DFT results

Mg2Zn3CdSe2Te4 (C2) by r2SCAN -> lowest optical phonon at the zone centre (negative if imaginary) 43.31 cm⁻¹, mean electronic relative permittivity 6.417, long-wavelength refractive index (mean over directions) 2.533
Sn2PbSi5 (Cm) by r2SCAN -> lowest optical phonon at the zone centre (negative if imaginary) 49.21 cm⁻¹
Pb5SnTe6 (P-3m1) by PET-MAD-S 1.6 (machine-learned potential) -> lowest optical phonon at the zone centre (negative if imaginary) 25.17 cm⁻¹
gamma-CsPbI3 (Pnma), +0.5% biaxial strain in the (001) plane by HSE06 -> lowest optical phonon at the zone centre (negative if imaginary) 14.69 cm⁻¹
AgCuSn (I4mm) by PBEsol -> lowest optical phonon at the zone centre (negative if imaginary) 97.16 cm⁻¹
ScAsO3 (R3m) by r2SCAN -> lowest optical phonon at the zone centre (negative if imaginary) 181.4 cm⁻¹, mean electronic relative permittivity 3.747, long-wavelength refractive index (mean over directions) 1.936, birefringence (extraordinary less ordinary index) -0.126
CdSnPAs (R3m) by HSE06 -> lowest optical phonon at the zone centre (negative if imaginary) 49.84 cm⁻¹
LiGaSeS (I212121) by HSE06 -> lowest optical phonon at the zone centre (negative if imaginary) 91.52 cm⁻¹
MgLi2SnTe4 (I-4), at 2 GPa by PBEsol -> lowest optical phonon at the zone centre (negative if imaginary) 25.79 cm⁻¹
ordered Ba2Zn0.5Cd0.5 (Cmmm), (001) in-plane biaxial strain of -1.5% by r2SCAN -> lowest optical phonon at the zone centre (negative if imaginary) 41.27 cm⁻¹
Li2SrO2 (P-3m1) by SevenNet-l3i5 (machine-learned potential) -> lowest optical phonon at the zone centre (negative if imaginary) 188.0 cm⁻¹
Sr3Ga3Ge2SbO14 (P321) by PBEsol -> lowest optical phonon at the zone centre (negative if imaginary) 43.12 cm⁻¹, mean electronic relative permittivity 3.543, long-wavelength refractive index (mean over directions) 1.882, birefringence (extraordinary less ordinary index) 0.029
full-Heusler TiCo2Ga, (001) in-plane biaxial strain of +4.5% by SevenNet-l3i5 (machine-learned potential) -> lowest optical phonon at the zone centre (negative if imaginary) 125.2 cm⁻¹
Sc4PdNi2Cu (R-3m), (10-10) plane strained biaxially by +1%, remaining dimensions unchanged by MACE-MPA-0 (machine-learned potential) -> lowest optical phonon at the zone centre (negative if imaginary) 66.98 cm⁻¹
Nb2Os3Sn2 (R3m) by PBEsol -> lowest optical phonon at the zone centre (negative if imaginary) 98.73 cm⁻¹
KBaSb (P63/mmc) by PET-OMAD-S (machine-learned potential) -> lowest optical phonon at the zone centre (negative if imaginary) 62.16 cm⁻¹, mean lattice thermal conductivity at 300 K 1.129 W/(m K), lattice thermal conductivity across the c axis at 300 K 1.010 W/(m K), lattice thermal conductivity along the c axis at 300 K 1.365 W/(m K), mean lattice thermal conductivity at 300 K with a single isotope of each element 1.132 W/(m K)
KNa2POS3 (Cm) by SevenNet-l3i5 (machine-learned potential) -> lowest optical phonon at the zone centre (negative if imaginary) 69.85 cm⁻¹
AgPdIn2Bi2 (F222) by PBEsol -> lowest optical phonon at the zone centre (negative if imaginary) 50.93 cm⁻¹
Y2CuGa3 (Cm) by PBEsol -> lowest optical phonon at the zone centre (negative if imaginary) 62.09 cm⁻¹, electron-phonon coupling constant λ 0.610, electrons' mean free path at 300 K 3.849 nm
CsGeBr3 (Pnma) by HSE06 -> lowest optical phonon at the zone centre (negative if imaginary) -84.74 cm⁻¹
CB4Cl6O (R3m) by PET-OMat-S+D3(BJ) (machine-learned potential) -> lowest optical phonon at the zone centre (negative if imaginary) 10.49 cm⁻¹
Ta2NiIrPt2Zn2 (C222), (001) in-plane biaxial strain of +1.6% by CHGNet 0.3.0 (machine-learned potential) -> lowest optical phonon at the zone centre (negative if imaginary) -41.18 cm⁻¹
MgPbSn4Se6 (P2/m), [001], [010] shear strain component = +2.4% by r2SCAN -> lowest optical phonon at the zone centre (negative if imaginary) -59.00 cm⁻¹
Cs2Rb2BeAsP (R3m) by PBEsol -> lowest optical phonon at the zone centre (negative if imaginary) 33.13 cm⁻¹